GaAgHf2 (Fm-3m); PBEsol (remark: without LO-TO splitting); highest zone-center phonon frequency: 169 cm-1
Sc3AgAs2Se2 (P-4m2); r2SCAN+SOC; formation energy: -1.1 eV/atom